Computed values

HSE run on Ca3PN (Pnma), carriers: holes finished: m_h* in the lightest direction (HSE06) = 0.70 m₀, HSE06 hole effective mass along the heaviest direction = 0.91 m₀, assured valence-band density of states effective mass at the HSE06 level = 0.86 m₀, HSE06 hole complexity factor = 1.1, assured hole Fermi surface complexity factor (HSE06) = 1.1, minimum vertical separation between the two highest valence bands near the VBM (HSE06) = 0.02 eV
r2SCAN+D4 run on TiTe5 (Cmcm) finished: elongation of the equilibrium crystal shape = 1.31, degree of flatness of the equilibrium particle shape = 2.46, proportion of the equilibrium particle surface occupied by the dominant facet type = 48 %, average surface energy of the equilibrium crystal shape = 0.23 J m⁻², nanoparticle formation energy (size 5 nm) = -0.343 eV atom⁻¹, sphericity of the equilibrium crystal shape = 0.78
r²SCAN run on CuPt2Co (P4/mmm), neutral missing Co atom (v_Co), Co-rich finished: formation enthalpy = 1.61 eV
r2SCAN+rVV10 run on AlCuI4 (I-4) finished: formation energy = -0.58 eV atom⁻¹
r²SCAN run on Ta5Pd2N4 (P63/mmc) finished: magnetic moment per atom = 0.00 μB/atom
r2SCAN+U run on Ni38TeO40 (Cm) finished: formation energy = -1.19 eV atom⁻¹
RPBE run on BiBa2O(100) surface (I4/mcm) (remark: relaxed again to a volume 9% larger than its try's) finished: E_ad of N using RPBE = 1.47 eV
r²SCAN run on pyrochlore Nb2Hg2O7(111) surface (remark: may be polar) finished: surface energy σ = 1.35 J m⁻²
r2SCAN+rVV10 run on tantalum oxytriiodide(001) surface (P21/m) finished: surface energy σ = 0.12 J m⁻²
DD-RSH-CAM run on C2O5F2 (P41212) finished: calculated E_g = 11.79 eV
r²SCAN run on YHO (Pnma) finished: mass density = 4.69 g/cm^3, energy above the convex hull of competing phases = -29 meV per atom, atomization energy per atom = 5.59 eV atom⁻¹
r²SCAN run on Al3Si2As3 (Pmn21) finished: formation energy = -0.42 eV atom⁻¹